Calculations on CsScTe2 in R-3m with r2SCAN+rVV10 yield an elastic stiffness C11 of 58.4 GPa, an elastic stiffness C12 of 17.0 GPa, an elastic stiffness C13 of 21.5 GPa, an elastic stiffness C33 of 68.2 GPa, an elastic stiffness C44 of 23.0 GPa and an elastic stiffness C14 of 9.5 GPa. With r2SCAN meta-GGA, we obtain for SrZn2Ge2 in I4/mmm a Sr 4d partial density of states at the Fermi level per eV per Sr atom of 0.26, a Zn 3d partial density of states at the Fermi level per eV per Zn atom of 0.013, a Ge 4s partial density of states at the Fermi level per eV per Ge atom of 0.060 and a Ge 4p partial density of states at the Fermi level per eV per Ge atom of 0.46. Calculations on C12H14N2NiO4 in C2/c with r2SCAN+rVV10 yield a magnitude of the Ni quadrupole coupling constant of 4.53 MHz and a Ni NQR frequency ν_NQR (highest line) of 2.27 MHz. With r2SCAN meta-GGA, we obtain for NiRh4Pd in P4/mmm an elastic stiffness C11 of 411 GPa, an elastic stiffness C12 of 109 GPa, an elastic stiffness C13 of 166 GPa, an elastic stiffness C33 of 288 GPa, an elastic stiffness C44 of 133 GPa and an elastic stiffness C66 of 80.9 GPa. With r2SCAN meta-GGA, we obtain for ordered Mg2.5Zn0.5In in P6_3/mmc an imaginary part of the interband dielectric function at 0.5 eV of 35, an imaginary part of the interband dielectric function at 0.75 eV of 37, an imaginary part of the interband dielectric function at 1 eV of 50, an imaginary part of the interband dielectric function at 1.25 eV of 36, an imaginary part of the interband dielectric function at 1.5 eV of 38 and an imaginary part of the interband dielectric function at 2 eV of 50. With r2SCAN meta-GGA, we obtain for Cs2OSeCl4 in Cmcm a r2SCAN band gap without spin-orbit coupling of 3.33 eV. With r2SCAN+U, we obtain for Ra2FeTaO6 in Fm-3m a DOS effective mass m_d* of the conduction band of 10 m0, a conduction band effective density of states N_c at 300 K of 8e+20 cm^-3, a spacing of the two lowest conduction bands in the spin channel of the CBM of 0.00 eV, a hole effective mass m_p* of 1.3 m0, a hole DOS mass m_dh of 2.8 m0 and a N_V (300 K) of 1.2e+20 cm^-3. With r2SCAN meta-GGA, we obtain for anticotunnite lithium sulphide a m*_h,a of 0.56 m0, a hole mass along the b-axis of 1.3 m0 and a m_h* (∥ c) of 1.9 m0. Calculations on Sr4PdGa3 in Pmm2 with r2SCAN meta-GGA yield an avg. Bader charge (Sr) of 1.28 e, an avg. Bader charge (Pd) of -1.53 e and an avg. Bader charge (Ga) of -1.20 e. With r2SCAN+rVV10, we obtain for CaFeB in P4/nmm a total magnetic moment per atom of 0.34 μ_B/atom. Calculations on Ra3Am2O7 in I4/mmm with HSE06 hybrid DFT yield a calculated band-gap energy of 0.72 eV. Calculations on SrY2PtO6 in P2_1/c with r2SCAN+SOC yield a r2SCAN E_g w/ SOC of 2.38 eV. With HSE06 hybrid DFT, we obtain for Cu2ZnF6 in Pnnm a calculated E_g^dir of 4.84 eV. With r2SCAN meta-GGA, we obtain for HfAuSi in Cmcm a real part ε_1 of the complex permittivity for 633 nm light of 6.4 and an absorptive part ε_2 of the complex permittivity for 633 nm light of 23. With r2SCAN meta-GGA, we obtain for DyCu4Ag in F-43m a modulus of rigidity of 43.0 GPa, a tensile modulus of 116 GPa, a negative ratio of transverse to axial strain of 0.34, a crystallographic density D_x of 9.87 g/cc, a bulk modulus −V(∂P/∂V) of 122 GPa and an A_U of 0.01. With r2SCAN+rVV10, we obtain for C4H12AlN in P2_1/c an electron occupation of the 2p subshell per carbon atom of 3.1 and a carbon 2p band centre (filled states only, valence band top at zero) of -4.24 eV. Calculations on CaAg10Zn2 in Fmmm with r2SCAN meta-GGA (remark: metallic, and in good metals electrons carry most of the heat) yield an electronic thermal conductivity from the Wiedemann–Franz law at 300 K of 85 W m-1 K-1, a B/G of 3.59, a longitudinal sound velocity of 3.74 km s⁻¹, a sound velocity v_T (shear mode) of 1.68 km s⁻¹, an average sound velocity of 1.90 km s⁻¹, a θ_D of 215 K and a lower limit of lattice thermal conductivity of 0.57 W m-1 K-1. With r2SCAN meta-GGA, we obtain for Sr2Rh6As5 in I4/mmm an imaginary part of the interband dielectric function at 3 eV of 11 and an imaginary part of the interband dielectric function at 5 eV of 8.5. With r2SCAN meta-GGA, we obtain for YHf2Cu6 in P6/mmm an electron occupation of the 4d subshell per yttrium atom of 2.5, a centroid of the occupied Y 4d PDOS (E_F = 0) of -2.41 eV, an electron occupation of the 5d subshell per hafnium atom of 3.2, a centroid of the occupied Hf 5d PDOS (E_F = 0) of -2.41 eV, an electron occupation of the 3d subshell per copper atom of 9.7 and a centroid of the occupied Cu 3d PDOS (E_F = 0) of -3.35 eV. Calculations on C13H18N2O2S in P-1 with r2SCAN+rVV10 yield a cell volume per atom of 8.6 A^3/atom. With r2SCAN meta-GGA, we obtain for Nb4W2Ga3C3 in C2/c a formation energy from the elements of -0.41 eV/atom. With r2SCAN+U, we obtain for YMnAlO5 in Pbam an electron occupation of the 4d subshell per yttrium atom of 1.1, an yttrium 4d band centre (filled states only, valence band top at zero) of -2.76 eV, an electron occupation of the 3d subshell per manganese atom of 4.8, a manganese 3d band centre (filled states only, valence band top at zero) of -3.82 eV, an electron occupation of the 3p subshell per aluminum atom of 0.6 and an aluminum 3p band centre (filled states only, valence band top at zero) of -3.52 eV. Calculations on Rb2Cu2TiS4 in P4_2/mcm with r2SCAN shifted to the HSE06 gap yield an index of refraction at 589 nm for light polarized perpendicular to the c-axis of 2.50 and a c-axis refractive index at 589 nm of 2.24. With r2SCAN+rVV10, we obtain for HfVS4 in C2/m a modulus of rigidity of 25.2 GPa, a tensile modulus of 62.4 GPa, a negative ratio of transverse to axial strain of 0.24, a crystallographic density D_x of 4.92 g/cc, a bulk modulus −V(∂P/∂V) of 31.4 GPa and an A_U of 3.5.